Computed values

GGA-PBE gives Zn2Al2InScO8 (space group Pm) an energy of mixing ΔE_mix (reference states: InAlZnO4 and ScAlZnO4, both in space group R3m) of 11.68 meV per atom.